DFT results

substitutional nitrogen impurity (N_O) in amorphous In-Ga-Zn-O of composition In:Ga:Zn = 1:3:2, threefold O site in the pristine host with Ga at 1.85 Å and In at 2.09 and 2.09 Å, EF = EC, ½N2 and ½O2 as references; r2SCAN meta-GGA (remark: a learned potential made the glass; not checked against measurements, and a related check on crystals missed; a single hole may be bound too weakly; one site in one model); ΔEf (charge 0): 4.69 eV
Si [Fd-3m], Si-site Al at the (111) ISF, q = 0, including its carrier, as in heavily doped material; PBEsol on rescaled r2SCAN geometries (VASP) (remark: not checked against measurements); E_seg at the site nearest the fault plane, negative for binding: -0.126 eV
beta-Si3N4, P incorporated on the Si sublattice adjacent to C incorporated on the Si sublattice (P_{Si}–C_{Si}), charge +1, Cs symmetry, local vibrational mode: the 2nd highest of 5; PBEsol at r2SCAN's lattice; ω_harm: 1214 cm⁻¹
zinc-blende GaAs [F-43m], H at an interstitial site adjacent to an As-on-Ga antisite (H_{i}–As_{Ga}), charge +1, atom: Ga with 4 As at 2.44 to 2.50 Å, 4.0 Å from the defect; r2SCAN meta-GGA; net Bader charge on Ga in the ground state: 0.66 e; defect-induced change in the Bader charge on gallium: -0.01 e
electron-impact fragmentation of FeF2(CO) gas into the anion FeF2⁻ and the cation CO⁺; CCSD(T)//ωB97X-D3(BJ) (remark: not checked against measurements; spin-contaminated); thermochemical reaction threshold ΔE(0 K): 13.07 eV
clean Ru(0001), reaction [C6H17N2Si]* + RuCp2 → C5H5* + [C6H17N2Si]Ru(C5H5)* (RuCp2 = bis(cyclopentadienyl)ruthenium) at a full inhibitor layer of bis(dimethylamino)dimethylsilane (bound by SiMe2(NMe2)2 → SiC6H17N2* + ½ H2; 1.9 per nm²), surface cell area 1.57 nm²; r2SCAN+rVV10 (remark: not checked against measurements); adsorbed-product state energy with respect to the isolated reactants: 0.72 eV
polar orthorhombic ZrO2 (space group 29) with cation-site Ca at 3.12% and compensating O vacancies on 1.56% of the O sublattice, uniform cation-plane-crossing switching path through Pbcm (oxygen crosses), (111) film, ε_biax = 0%, one quasirandom Zr31CaO63 cell; r2SCAN+rVV10; mean anion displacement relative to the cations: 0.705 Å; Z* of an anion averaged over its travel: -2.00 e
clean Pt(111), Ru atom (in C8H10O2Ru; bonded to 6 C, and to Pt of the surface) of the adsorbed product of the step Ru(dmbd)(CO)3 → Ru(dmbd)(CO)2* + CO* (dmbd = 2,3-dimethylbutadiene), θ = 0.94 nm⁻²; RPBE ΔSCF on r2SCAN+rVV10 geometries (remark: its lab check passed, but had no case like this; the program warned about the relaxation's electronic state; its calibration, in a metal, may not carry over; the product may have lower forms; less sure for a transition metal in a compound); Ru 3d5/2 binding energy (referenced to the Fermi level, calibrated to one measured line): 280.21 eV
ZnInGaO4 [R3m], Fe on In's site, ordered model, charge +2, 3 unpaired electrons, no free-carrier scattering, 1e20 defects/cm³; PBEsol (partly with r2SCAN force constants) + T-matrix and Boltzmann transport (remark: the same calculation in r2SCAN missed its lab check on dopants that give free carriers; leaves out scattering by the defect's spin or reorientation; the change in the bonds probably reaches beyond the atoms calculated; the real, disordered material conducts heat much less well); average defect scattering rate of 0.5 THz phonons from mass contrast alone: 0.0043 ns⁻¹; average defect scattering rate of 1 THz phonons from mass contrast alone: 0.065 ns⁻¹; average defect scattering rate of 1.5 THz phonons from mass contrast alone: 0.35 ns⁻¹; average defect scattering rate of 2 THz phonons from mass contrast alone: 0.81 ns⁻¹; average defect scattering rate of 3 THz phonons from mass contrast alone: 11 ns⁻¹; average defect scattering rate of 4 THz phonons from mass contrast alone: 17 ns⁻¹
3C-SiC (space group F-43m) with 0.926% of the Si atoms replaced by Sn (4.5×10²⁰ cm⁻³), periodic dopants in charge state q = 0, undoped lattice parameters from r2SCAN, w/o SOC; LAK on r2SCAN geometries (remark: not checked against measurements); theoretical Eg (undoped host): 2.135 eV; theoretical HOMO–LUMO gap of the doped supercell over the sampled k-points: 2.128 eV
Si(OSiH3)3-Cl + HF2⁻ (aqueous Si–Cl cleavage, cluster model of residual Cl in SiO2), associative pathway, 3 additional explicit waters, etchant concentration 1 mol/L; ωB97M-V/C-PCM//B3LYP-D4 (remark: this method missed its lab check; the change with temperature is unreliable); log10 of the Eyring rate constant per bond (s⁻¹) at 80 °C and 1 M etchant: 4.8
AlN in the NaCl (B1) structure containing 41.7% indium on the metal sites, σ = 0, single SQS configuration, Al28In20N48; DFT-LDA (remark: the same calculation in r2SCAN+rVV10 missed its lab check); energy above the wurtzite phase: 493.1 meV per formula unit
Pb2ZrTiO6 [R3m], Zn at an interstitial site (Zn_{i}); r2SCAN with HSE06 band edges + a polaron self-interaction correction (remark: a lower state may be missing; a charge may not be stable; the host's gap is unsure); (+/2+) level relative to the valence band maximum: 3.33 eV; (+/2+) level's depth below the conduction band minimum: 0.55 eV; (0/+) level relative to the valence band maximum: 3.43 eV; donor ionization energy (0/+): 0.45 eV
surface step MoF6* + Zn* → MoF5* + ZnF* on the (110) face of molybdenum; optB88-vdW//rev-vdW-DF2 (remark: the same calculation in rev-vdW-DF2 missed its lab check; an adsorbed state has a lower form, perhaps behind a barrier; only an estimate, as no saddle converged; further bonds break past the saddle); activation energy relative to the separately adsorbed reactants: 0.57 eV
HfZrO4 [Pc], F on O's site next to a vacancy of O, an ordered alloy, in its lowest form at each charge; HSE06 hybrid DFT (remark: the supercell may bias an open shell's anisotropy; not checked against measurements); strain derivative of the formation energy in charge state 0 under tensile biaxial strain in the (001) plane: -6 meV/%; strain derivative of the defect formation energy under uniaxial tension along [100], charge state 0: 14 meV/%
CoSi [P213], Mn incorporated on the Co sublattice (Mn_{Co}); DFT (PBEsol) (remark: not checked against measurements; it's magnetic in only some functionals); relative formation energy of Mn (most stable site = 0) under extreme Co-rich conditions, at which a native defect forms at no energy cost: 1.02 eV; relative formation energy of Mn (most stable site = 0) under extreme Si-rich conditions, at which a native defect forms at no energy cost: 0.00 eV; formation energy relative to the most stable Mn site, at the midpoint of the chemical potential range: 0.00 eV
a free-standing (001) film of 6 cation layers cut from polar orthorhombic (Pca21) ZrO2, polar axis c, with 2 × (OH⁻ added on the positive face and H⁺ added on the negative face) per 27 Å² cell, faces named by its polarization as cut; LDA on r2SCAN+rVV10 geometries (remark: not checked against measurements); energy of the parent bulk crystal relative to the bulk monoclinic (P21/c) phase: 40.1 meV per cation
monoclinic HfO2, Fe at an interstitial site (Fe_{i}), in the lowest-energy configuration along its migration path; r2SCAN meta-GGA (remark: the supercell may bias an open shell's anisotropy; not checked against measurements); P_min (q = 0), lowest principal value of the elastic dipole tensor Pij (P > 0 for expansion): 2.3 eV; median of the three elastic dipole tensor eigenvalues for the defect with charge 0 (positive when the crystal tends to expand): 7.8 eV; largest eigenvalue of the defect force-dipole tensor at charge 0 (positive when the defect expands the lattice): 14.9 eV
the reaction Ru(tmm)* → Ru(CH2C(CH)CH2)* + H* on Ru/Si-terminated CsCl-type RuSi(110), tmm: trimethylenemethane; harmonic transition-state theory on r2SCAN+rVV10//rev-vdW-DF2 (remark: the same calculation in rev-vdW-DF2 missed its lab check on barriers); lg(k_fwd/s⁻¹) at 200 °C: 2.3; lg(k_fwd/s⁻¹) at 300 °C: 4.1; lg(k_fwd/s⁻¹) at 400 °C: 5.4; base-10 logarithm of the per-site reverse rate constant in s⁻¹ at 300 °C and unit coverages: 5.7
Al adatom on a freestanding 1T-phase SnSe2 monolayer; dielectric-dependent range-separated hybrid r2SCAN (remark: a shallow level, mostly set by the cell's size; depends on the cell's size; such values missed their lab check); (0/+) level relative to the valence band maximum: 1.60 eV; donor ionization energy (0/+): 0.76 eV; ε(+1/0) vs. vacuum: -5.45 eV
substitutional nitrogen impurity (N_O) in amorphous In-Ga-Zn-O of composition In:Ga:Zn = 4:1:1, in place of an O atom that had two Ga neighbors at 1.85 and 1.87 Å and one In neighbor at 2.13 Å; r2SCAN meta-GGA (remark: a learned potential made the glass; not checked against measurements, and a related check on crystals missed; a single hole may be bound too weakly; one site in one model); donor ionization energy (0/+): 0.96 eV; (-/0) level's depth below the conduction band minimum: 0.14 eV; (0/+) level relative to the valence band maximum: 0.11 eV; acceptor ionization energy (-/0): 0.93 eV
sinoite (Si2N2O), interstitial P diffusion, path: the lowest for long-range travel along one line, charge -1; DFT (PBEsol) (remark: not checked against measurements); lowest eigenvalue of the saddle-point elastic dipole tensor relative to the orientation-averaged ground state (positive for lattice expansion): -6.3 eV; ΔP2 (ΔP1 ≤ ΔP2 ≤ ΔP3), principal values of the saddle-point elastic dipole minus the orientation-averaged ground-state dipole, positive = expansive: -4.5 eV; largest principal value of the saddle-point elastic dipole tensor relative to the orientationally averaged ground-state dipole tensor (positive for lattice expansion): 1.2 eV
gas-phase reaction SnH3(NEtMe) → SnH3(NHMe) + C2H4; ωB97M-V//PBE0-D3(BJ) (remark: not checked against measurements); HTS − H_reactants at 298 K, single step: 260.9 kJ mol⁻¹; one-step activation free energy at 298 K and 1 bar: 261 kJ mol⁻¹; one-step activation free energy at 500 K and 1 bar: 261 kJ mol⁻¹; one-step activation free energy at 700 K and 1 bar: 262 kJ mol⁻¹
α-cristobalite SiO2(101) with 4.9 × 10¹⁴ F atoms per cm², etch step (*O)2SiF2 + H(g) → (*O)SiHF2 + *O• (H• breaking the Si-O back bond, from the Si side; once the site has reacted with 1 HF), 1.63 nm² supercell; HSE06-D3(BJ)//r2SCAN+rVV10 (remark: not checked against measurements; other bonds change too); energy of reaction, separated reactants to product: 1.81 eV